DFT results

With PBEsol, we obtain for BaIrGeO6 (P312) (ε_biax = +2% in the (0001) plane) a calculated VBM–CBM gap of 0.00 eV.
With r2SCAN+D4, we obtain for Sb4TeSe3Br4 (P3m1) a calculated VBM–CBM gap of 1.08 eV.